Computed values

Within DFT (LDA), cation-codoped polar orthorhombic ZrO<sub>2</sub> containing Sr (6.25% of cation sites) and Mo (6.25% of cation sites) (zero stress, single Zr<sub>28</sub>Sr<sub>2</sub>Mo<sub>2</sub>O<sub>64</sub> SQS, homogeneous polarization switching via Pbcm, O ions crossing the cation planes) (remark: the same calculation in r2SCAN+rVV10 missed its lab check; real films switch at far lower fields) is found to have an intrinsic coercive field from the maximum slope of the switching path, forward of 14.1 MV/cm and a backward-switching intrinsic E<sub>c</sub>, from the steepest gradient of the energy–polarization path of 14.0 MV/cm.

Within DFT (r2SCAN), polar orthorhombic (Pca21) HfO2 with C on 1.56% of the anion sites and compensating vacancies on 1.56% of the O sites (stress-free, Hf32CO62 cell, uniform polarization reversal with oxygen crossing the cation planes, through Pbcm) (remark: the same calculation in r2SCAN+rVV10 missed its lab check; real films switch at far lower fields) is found to have an intrinsic coercive field from the maximum slope of the switching path, forward of 19.6 MV/cm and a backward-switching intrinsic E<sub>c</sub>, from the steepest gradient of the energy–polarization path of 19.6 MV/cm.

polar orthorhombic (Pca21) ZrO2 with Sn on 6.25% of the cation sites ((001) film at 0% biaxial strain, one quasi-random Zr30Sn2O64 cell, uniform polarization reversal with oxygen crossing the cation planes, through Pbcm) was studied in DFT (LDA) (remark: the same calculation in r2SCAN+rVV10 missed its lab check; real films switch at far lower fields), where its intrinsic coercive field from the maximum slope of the switching path, forward equals 14.1 MV/cm and its backward-switching intrinsic E<sub>c</sub>, from the steepest gradient of the energy–polarization path equals 14.1 MV/cm.

Within r2SCAN+rVV10, polar o-HfO<sub>2</sub> (Pca21) with 12.5% Y on the cation sublattice in adjacent-site clusters and 3.12% compensating vacancies on the O sublattice (Hf<sub>28</sub>Y<sub>4</sub>O<sub>62</sub> cell, zero applied stress, homogeneous P reversal with polar → spacer and spacer → polar layer transformation) (remark: this method missed its lab check; real films switch at far lower fields) is found to have an intrinsic coercive field from the maximum slope of the switching path, forward of 10.9 MV/cm and a backward-switching intrinsic E<sub>c</sub>, from the steepest gradient of the energy–polarization path of 4.1 MV/cm.

Within DFT (LDA), wurtzite-phase Al<sub>0.67</sub>Sc<sub>0.33</sub>N in which phosphorus occupies 4.17% of the anion positions (no applied stress, one quasirandom Al<sub>32</sub>Sc<sub>16</sub>P<sub>2</sub>N<sub>46</sub> supercell, single-domain homogeneous reversal by way of the h-BN-type structure) (remark: the same calculation in r2SCAN+rVV10 missed its lab check; real films switch at far lower fields) is found to have an intrinsic coercive field from the maximum slope of the switching path, forward of 21.9 MV/cm and a backward-switching intrinsic E<sub>c</sub>, from the steepest gradient of the energy–polarization path of 22.2 MV/cm.

Within DFT (r2SCAN), the polar Pca2₁ phase of ZrO<sub>2</sub> doped with N on 3.12% of anion sites and compensated by vacancies on 1.56% of O sites ((111) film strained +2% biaxially, Zr<sub>32</sub>O<sub>61</sub>N<sub>2</sub> model cell, polarization reversed uniformly by way of the tetragonal structure) (remark: the same calculation in r2SCAN+rVV10 missed its lab check; probably an upper bound; the tetragonal structure is distorted; real films switch at far lower fields) is found to have an intrinsic coercive field from the maximum slope of the switching path, forward of 6.7 MV/cm and a backward-switching intrinsic E<sub>c</sub>, from the steepest gradient of the energy–polarization path of 4.4 MV/cm.

wurtzite GaN with Zn on 16.7% of the cation sites and Ti on 16.7% of the cation sites ((0001) film at -2% biaxial strain, one quasi-random Ga32Zn8Ti8N48 cell, uniform polarization reversal through the layered hexagonal structure) was studied in DFT (LDA) (remark: the same calculation in r2SCAN+rVV10 missed its lab check; real films switch at far lower fields), where its intrinsic coercive field from the maximum slope of the switching path, forward equals 41.3 MV/cm and its backward-switching intrinsic E<sub>c</sub>, from the steepest gradient of the energy–polarization path equals 40.6 MV/cm.

ZrO<sub>2</sub>:(Gd,F) in the polar Pca2₁ phase, 12.5% cation-site Gd and 6.25% anion-site F (fully relaxed at zero stress, one Zr<sub>28</sub>Gd<sub>4</sub>O<sub>60</sub>F<sub>4</sub> special quasirandom structure, uniform switching path that exchanges the polar and spacer layers) was studied in DFT (LDA) (remark: the same calculation in r2SCAN+rVV10 missed its lab check; real films switch at far lower fields), where its intrinsic coercive field from the maximum slope of the switching path, forward equals 12.6 MV/cm and its backward-switching intrinsic E<sub>c</sub>, from the steepest gradient of the energy–polarization path equals 4.8 MV/cm.

Within r2SCAN+rVV10, polar orthorhombic (Pca21) ZrO2 with Be on 3.12% of the cation sites and compensating vacancies on 1.56% of the O sites ((111) film at 0% biaxial strain, one quasi-random Zr31BeO63 cell, uniform polarization reversal with the polar and spacer layers swapping roles) (remark: this method missed its lab check; real films switch at far lower fields) is found to have an intrinsic coercive field from the maximum slope of the switching path, forward of 7.6 MV/cm and a backward-switching intrinsic E<sub>c</sub>, from the steepest gradient of the energy–polarization path of 8.5 MV/cm.

Within r2SCAN+rVV10, the polar Pca2₁ phase of HfO<sub>2</sub> with 6.25 cat.% Er and compensating vacancies on 1.56% of O sites ((111) film with ε<sub>xx</sub> = ε<sub>yy</sub> = -2% in the film plane, one Hf<sub>30</sub>Er<sub>2</sub>O<sub>63</sub> SQS supercell, homogeneous reversal via space group Pbcm, O atoms traversing the cation planes) (remark: this method missed its lab check; real films switch at far lower fields) is found to have an intrinsic coercive field from the maximum slope of the switching path, forward of 17.2 MV/cm and a backward-switching intrinsic E<sub>c</sub>, from the steepest gradient of the energy–polarization path of 16.2 MV/cm.

Within r2SCAN+rVV10, Hf<sub>0.5</sub>Zr<sub>0.5</sub>O<sub>2</sub>:(Sc,H) in the polar Pca2₁ phase, 6.25% cation-site Sc and 3.12% anion-site H (fully relaxed at zero stress, one Hf<sub>15</sub>Zr<sub>15</sub>Sc<sub>2</sub>O<sub>62</sub>H<sub>2</sub> special quasirandom structure, uniform switching path that exchanges the polar and spacer layers) (remark: this method missed its lab check; another path to the same state is lower; real films switch at far lower fields) is found to have an intrinsic coercive field from the maximum slope of the switching path, forward of 18.5 MV/cm and a backward-switching intrinsic E<sub>c</sub>, from the steepest gradient of the energy–polarization path of 15.6 MV/cm.

Within DFT (LDA), wurtzite GaN with 25% Sr and 25% Zr on the cation sublattice (no applied stress, one quasirandom Ga<sub>24</sub>Sr<sub>12</sub>Zr<sub>12</sub>N<sub>48</sub> supercell, single-domain homogeneous reversal by way of the h-BN-type structure) (remark: the same calculation in r2SCAN+rVV10 missed its lab check; real films switch at far lower fields) is found to have an intrinsic coercive field from the maximum slope of the switching path, forward of 26.8 MV/cm and a backward-switching intrinsic E<sub>c</sub>, from the steepest gradient of the energy–polarization path of 19.4 MV/cm.

Within DFT (LDA), wurtzite ZnO doped with Ge (4.17% of cation sites), charge-compensated by cation vacancies (4.17% of cation sites) (no applied stress, one quasirandom Zn<sub>44</sub>Ge<sub>2</sub>O<sub>48</sub> supercell, single-domain homogeneous reversal by way of the h-BN-type structure) (remark: the same calculation in r2SCAN+rVV10 missed its lab check; real films switch at far lower fields) is found to have an intrinsic coercive field from the maximum slope of the switching path, forward of 15.7 MV/cm and a backward-switching intrinsic E<sub>c</sub>, from the steepest gradient of the energy–polarization path of 15.7 MV/cm.

polar o-phase Hf<sub>0.5</sub>Zr<sub>0.5</sub>O<sub>2</sub> (Pca2_1) doped with Mg on 3.12% of cation sites, with 1.56% of the O sites vacant for charge compensation and a further 1.56% vacant uncompensated (no applied stress, one quasirandom Zr<sub>16</sub>Hf<sub>15</sub>MgO<sub>62</sub> supercell, single-domain homogeneous reversal by way of the T phase (P4_2/nmc)) was studied in r2SCAN+rVV10 (remark: this method missed its lab check; real films switch at far lower fields), where its intrinsic coercive field from the maximum slope of the switching path, forward equals 9.6 MV/cm and its backward-switching intrinsic E<sub>c</sub>, from the steepest gradient of the energy–polarization path equals 10.8 MV/cm.

polar orthorhombic (Pca21) Hf0.25Zr0.75O2 with Al on 6.25% of the cation sites and compensating vacancies on 1.56% of the O sites (stress-free, one quasi-random Zr23Hf7Al2O63 cell, uniform polarization reversal with oxygen crossing the cation planes, through Pbcm) was studied in DFT (LDA) (remark: the same calculation in r2SCAN+rVV10 missed its lab check; real films switch at far lower fields), where its intrinsic coercive field from the maximum slope of the switching path, forward equals 17.6 MV/cm and its backward-switching intrinsic E<sub>c</sub>, from the steepest gradient of the energy–polarization path equals 14.9 MV/cm.

ZrO<sub>2</sub>:(Y,H) in the polar Pca2₁ phase, 3.12% cation-site Y and 1.56% anion-site H (fully relaxed at zero stress, one Zr<sub>31</sub>YO<sub>63</sub>H special quasirandom structure, uniform switching path that exchanges the polar and spacer layers) was studied in DFT (r2SCAN) (remark: the same calculation in r2SCAN+rVV10 missed its lab check; real films switch at far lower fields), where its intrinsic coercive field from the maximum slope of the switching path, forward equals 9.4 MV/cm and its backward-switching intrinsic E<sub>c</sub>, from the steepest gradient of the energy–polarization path equals 8.9 MV/cm.